Simulation summary

Hf3CN2 (Fmmm)
functional: PBE
V/N: 12.0 Å^3/atom

galena (PbS), (001) surface plane, 6.0 Å film
functional: AM05
surface energy σ: 0.11 J/m2